formula & space group & case & method & remark & result \\
\hline
the gas-phase dissociation TaO(NH2)⁺ → Ta(NH2)⁺ + O & - & - & ωB97M-V//ωB97X-D3(BJ) & not checked against measurements; a ground state's spin is unsure & dissociation energy at 0 K 7.58 eV \\
gaseous HfCl3(NC4H8)⁺ & - & doublet, cation of: trichloro(pyrrolidino)hafnium & ωB97X-D3(BJ) & - & Hf-Cl distance (center to ligand) 2.291 Å; Hf-N distance 2.183 Å; smallest Cl-Hf-Cl angle 115 degrees; largest Cl-Hf-Cl angle 116 degrees; smallest Cl-Hf-N angle 102 degrees; largest Cl-Hf-N angle 104 degrees \\
C49 titanium disilicide & Cmcm & (100) surface orientation, in-plane transport direction orthogonal to [001], no grain boundaries, purely diffuse surface scattering & r2SCAN + a Boltzmann size-effect model & not checked against measurements; its bulk resistivity comes from a calculation that missed its lab check & square-wire resistivity at 295 K (5 nm wide) 136 μΩ cm; square-wire resistivity at 295 K (10 nm wide) 86.5 μΩ cm; square-wire resistivity at 295 K (20 nm wide) 61.2 μΩ cm \\
amorphous Al2O3 surface with an OH density of 7.2 nm⁻² & - & reaction [C6H13S]* + Mo(CO)6 → [C6H13S]Mo(CO)5* + CO at a full inhibitor layer of hexanethiol (bound by HexSH + OH* → C6H13S* + H2O; 4.5 per nm²), A = 1.11 nm² per cell & ωB97M-V//r2SCAN+rVV10 & not checked against measurements; from a constrained structure, not a true saddle; one patch of a glass that a learned potential made; the slab has a lower form & transition-state energy (relative to the separated reactants) 2.65 eV; activation barrier (from the adsorbed state) 3.12 eV \\
a single Rh adatom at an A step (with a square microfacet) of Ir(111) & - & - & transition-state theory on PBEsol with r2SCAN+rVV10's prefactor & the same calculation in r2SCAN+rVV10 missed its lab check on barriers; the prefactor is assumed, and may be tenfold off & rate per path of descending the step by exchange (25 °C) 0.010 s⁻¹; rate per path of descending the step by exchange (100 °C) 8.0 s⁻¹; rate per path of descending the step by exchange (250 °C) 16000 s⁻¹; rate per path of descending the step by exchange (400 °C) 1.1e+06 s⁻¹ \\
ion-pair production in the gas phase (e + W(CO)3(PH3) → CO⁺ + W(CO)2(PH3)⁻ + e) & - & - & ωB97M-V//ωB97X-D3(BJ) & not checked against measurements & thermochemical threshold energy at 0 K 15.12 eV \\
gas-phase reaction TaCl4(OtBu) → TaCl4(OH) + Me2C=CH2 & - & - & ωB97M-V//PBE0-D3(BJ) & not checked against measurements & reaction enthalpy at 298 K 96.0 kJ/mol; Gibbs energy of reaction at 298 K and 1 bar 42 kJ/mol; Gibbs energy of reaction at 500 K and 1 bar 3 kJ/mol; Gibbs energy of reaction at 700 K and 1 bar -36 kJ/mol \\
a-InGaZnO4 (low density, 5.53 g/cc) & - & In atom (with a share of the trapped electrons; neighbours O at 2.14, 2.16 and 2.18 Å; nearest metal Zn at 2.54 Å; 2.04 Å from the defect) at an O vacancy holding one H (charge -1; as H on metal; the missing O was bonded to 2 In, 1 Ga and 1 Zn; nearest metals Zn at 1.6 Å, In at 2.0 Å, In at 2.7 Å, Ga at 3.3 Å and Zn at 3.4 Å) & HSE06 on r2SCAN geometries & such values missed their lab check, which had only other elements; a learned potential made the glass; metals trap two of the electrons, and in HSE06 such forms are almost never as stable as charge +1; includes a lasting rearrangement of the glass & quadrupole coupling C_Q of ¹¹⁵In -506 MHz; field-gradient asymmetry η 0.16 \\
dried a-SiO2 with strained, exposed Si atoms and 1.4 free OH groups per nm² & - & Cl atom (bonded to Ta; one of 5 alike) of intact adsorbed TaCl5, surface concentration Γ = 0.69 nm⁻² & r2SCAN+rVV10 & one small patch, and a learned potential made the glass; the surface is metastable, as it has a lower form; at best metastable, as a reacted form is lower; a bond of the surface opens & bond length Cl-Ta 2.31 Å; height above the adsorbate-free surface's top heavy atom 2.4 Å \\
Sr and Si co-doped wurtzite GaN (4.17% and 4.17% of cation sites, respectively) & - & zero pressure, one Ga44Sr2Si2N48 SQS & DFT (LDA) & not checked against measurements & longitudinal sound speed along c at open circuit 7.92 km/s \\
near-interface Ga dangling bond backed by three As, HfO2 on GaAs(110) & - & d = 0.9 Å into GaAs, measured from interface 1 (HfO2 on the upper (110) face of GaAs) & DFT (r2SCAN) & one site in one model; shallow levels aren't counted & stable charge with the Fermi level at the VBM of GaAs 1 e; stable charge with the Fermi level at the CBM of GaAs -1 e \\
wurtzite AlN & P63mc & B on Al's site next to O on N's site, in its lowest form at each charge & hybrid DFT (HSE06) & not checked against measurements & relaxation volume (charge -1, Fermi level at the valence band top) -3.0 Å³; relaxation volume (charge -1, Fermi level at the conduction band bottom) -10.0 Å³; slope of the formation energy with tensile biaxial strain in the (001) plane (charge -1, Fermi level at the valence band top) -34 meV/%; slope of the formation energy with tensile strain under uniaxial stress along [100] (charge -1, Fermi level at the valence band top, minimum over orientations) -57 meV/%; slope of the formation energy with tensile strain under uniaxial stress along [100] (charge -1, Fermi level at the valence band top, maximum over orientations) 78 meV/% \\